DFT results

compound  case  functional  lowest optical phonon at the zone centre (negative if imaginary) [cm⁻¹]
chalcopyrite MgSnP2  [110] axis strained by +3.6%, remaining dimensions unchanged  DFT (PBEsol)  85.05